Calculated properties

## N<sub>2</sub>ScY (P4/mmm), superlattice with a 1 + 1 repeat
WC results
mean atomic volume: 13 Å3/atom

## CCoIrMgRu (Pmm2), superlattice with a 2 + 2 repeat
r2SCAN results
mean atomic volume: 12 Å3/atom